AlGaF₆ (aluminum gallium fluoride) (R3̄)
functional: WC
remark: doubtful: it includes the strain energy of another functional's geometry
energy of mixing from GaF3 and AlF3 in the R-3c structure: 5.547 meV/atom